First-principles data

Task: estimate the mBEEF result for Al$_3$InP$_3$As (space group P3m1, No. 156).
Answer: ΔH$_f$ -0.60 eV/atom

Task: estimate the DFT (PBEsol) result for Pt$_5$Mn$_4$ (space group I4/mmm, No. 139) (remark: not the ground state).
Answer: ρ$_{calc}$ 15.36 g cm⁻³, average nearest-neighbor distance 2.690 Å, cell parameter a 8.292 Å, c-axis lattice parameter 3.758 Å and average nearest-neighbor distance at the 8-coordinate Pt site 2.715 Å

Task: estimate the vdW-DF-C09 result for CrFe2S4 (space group Cm) (remark: doubtful: the cells may be in different spin or electronic states, so their differences needn't come from the stated change).
Answer: average DOS within approximately ±0.2 eV of the Fermi level 1.139 states/eV per atom

Task: estimate the DFT-LDA result for ZrHf$_2$SeTe$_5$ (space group P3m1, No. 156).
Answer: theoretical band gap 0.00 eV

Q: What does hybrid DFT (HSE06) give for PbCaCs$_2$Br$_6$ (space group Fm-3m, No. 225)?
A: The cell parameter a is 11.73 Å, the ρ$_{calc}$ is 4.088 g cm⁻³ and the average nearest-neighbor distance is 3.139 Å.

Task: estimate the r2SCAN+D3(BJ) result for C$_{14}$H$_{22}$CuN$_4$ (space group P-1, No. 2) (under an applied pressure of 0.5 GPa).
Answer: magnetic moment per atom 0.02 μ_B/atom

Task: estimate the r2SCAN+D3(BJ) result for In3B3N4As2 (space group Amm2).
Answer: ΔH$_f$ 0.00 eV/atom

Q: What does hybrid DFT (HSE06) give for Fe$_6$NO (space group R-3, No. 148)?
A: The average DOS within approximately ±0.2 eV of the Fermi level is 0.308 states/eV per atom, the spin polarization around the Fermi energy is -27.99 % and the highest spin moment of any atom is 3.281 μB.

Task: estimate the rMS-RPBEl result for Hf$_3$ScC$_2$Te$_2$ (space group P-3m1, No. 164) (ordered, space group P-3m1, 0% unlike pairs) (remark: doubtful: it includes the strain energy of another functional's geometry).
Answer: ΔE relative to the P3m1 configuration 3.588 meV atom⁻¹

Task: estimate the DFT (r2SCAN) result for AgPdF$_4$ (space group C2/m, No. 12).
Answer: theoretical band gap 0.00 eV

Q: What does GAM give for cubic perovskite barium metasilicate (space group Pm-3m, No. 221)?
A: The shear modulus (VRH average) is 104.2 GPa, the E$_{Hill}$ is 257.5 GPa, the elastic constant C$_{11}$ is 214.5 GPa, the elastic constant C$_{12}$ is 135.8 GPa and the elastic constant C$_{44}$ is 195.2 GPa.

Task: estimate the HSE03 result for Ni$_3$PtFe (space group Imm2, No. 44) (lattice parameters set to FeCoNi$_3$ values).
Answer: magnetic moment per atom 1.14 μ_B/atom

Q: What does DFT-LDA give for KLi2IrH6 (space group P-3m1)?
A: The ΔH$_f$ is -0.60 eV/atom.

Task: estimate the DFT (PBEsol) result for ordered Sn$_{0.5}$Ge$_{1.5}$Pb$_3$ (space group Imm2, No. 44).
Answer: average DOS within approximately ±0.2 eV of the Fermi level 0.210 states/eV per atom

Q: What does DFT (PBEsol) give for Hf3Sn (space group P63/mmc) (on the lattice of Ti3Sn)?
A: The average DOS within approximately ±0.2 eV of the Fermi level is 0.650 states/eV per atom.

Q: What does DFT (PBEsol) give for Al$_3$Co$_6$Y$_2$B (space group P-6m2, No. 187) (ε_[0001] = -1%, uniaxial)?
A: The mean transverse normal strain is 0.428 %.

Q: What does DFT (r2SCAN) give for Al$_3$Co$_3$Ti$_2$ (space group P4mm, No. 99)?
A: The average DOS within approximately ±0.2 eV of the Fermi level is 0.560 states/eV per atom.

Q: What does DFT-LDA give for B$_5$AlP$_5$As (space group P3m1, No. 156) (ε_[11-20] = +3%, uniaxial)?
A: The theoretical band gap is 0.00 eV.

Q: What does DFT (r2SCAN) give for ordered Hf$_{0.25}$Ti$_{0.75}$O$_2$ (space group Cm, No. 8) ((100) biaxial strain, ε$_∥$ = +2%, ε$_⊥$ = 0)?
A: The strain energy per atom is 12.87 meV atom⁻¹ and the average in-plane stress (σ$_{xx}$ + σ$_{yy}$)/2 (tensile > 0) is 8.347 GPa.

Q: What does DFT-LDA give for ZnPb$_4$S$_4$Se (space group R3m, No. 160) (remark: doubtful: it includes the strain energy of another functional's geometry)?
A: The ΔH$_f$ is -0.65 eV/atom.

Q: What does DFT (r2SCAN) give for cadmium metastannate (space group R-3, No. 148) (lattice parameters set to MgSnO$_3$ values)?
A: The average nearest-neighbor distance is 2.005 Å and the average nearest-neighbor distance at the 6-coordinate Cd site is 2.222 Å.

Task: estimate the hybrid DFT (HSE06) result for MgHg$_2$Te$_3$ (space group P-3m1, No. 164) (remark: without LO-TO splitting).
Answer: highest phonon wavenumber at q = 0 (without LO–TO splitting) 187 cm^-1

Q: What does DFT (r2SCAN) give for Ta$_7$Ti$_3$ (space group C2/m, No. 12)?
A: The average DOS within approximately ±0.2 eV of the Fermi level is 1.579 states/eV per atom.

Task: estimate the mBEEF result for IrBa$_3$O$_6$ (space group C2/m, No. 12) (ε$_{biax}$ = -1.2% in the (010) plane).
Answer: highest spin moment of any atom 1.580 μB

Q: What does hybrid DFT (HSE06) give for RbScS2 (space group P63/mmc)?
A: The ρ$_{calc}$ is 3.327 g cm⁻³, the average nearest-neighbor distance is 2.781 Å, the cell parameter a is 3.847 Å, the c-axis lattice parameter is 15.15 Å and the average nearest-neighbor distance at the 6-coordinate Rb site is 3.271 Å.

Q: What does DFT-LDA give for GaAg$_2$PtSc$_4$ (space group R-3m, No. 166)?
A: The average DOS within approximately ±0.2 eV of the Fermi level is 0.841 states/eV per atom.

Task: estimate the PET-MAD-S 1.6 (machine-learned potential) result for SnSrCu$_2$Se$_4$ (space group I-42m, No. 121).
Answer: ΔH$_f$ -0.77 eV/atom

Q: What does rev-vdW-DF2 give for Pt$_2$HfSe$_5$Te (space group Cm, No. 8) (remark: doubtful: the gap is so narrow that the bands may be inverted)?
A: The m$_e$* is 0.66 m_e.

Q: What does hybrid DFT (HSE06) give for NbScSnBaO$_6$ (space group R3m, No. 160)?
A: The ΔH$_f$ is -2.81 eV/atom.

Task: estimate the DFT (r2SCAN) result for Bi$_3$Cd$_4$Cs (space group P4/mmm, No. 123) (ε_[110] = +2.4%, uniaxial).
Answer: cell parameter a 4.876 Å, c-axis lattice parameter 11.62 Å, ρ$_{calc}$ 7.273 g cm⁻³, average nearest-neighbor distance 3.120 Å, shortest center-to-vertex distance in the Cd coordination polyhedron 2.970 Å and longest Cd bond length in the first coordination shell 3.833 Å

Q: What does DFT (r2SCAN) give for Sc$_2$Te$_2$Se (space group Immm, No. 71)?
A: The average DOS within approximately ±0.2 eV of the Fermi level is 0.024 states/eV per atom.

Q: What does OFR2 give for CoRu$_5$W$_2$ (space group Amm2, No. 38) (remark: doubtful: the average over energy may be far from the value at the Fermi level itself, and can even change the other way)?
A: The average DOS within approximately ±0.2 eV of the Fermi level is 0.883 states/eV per atom.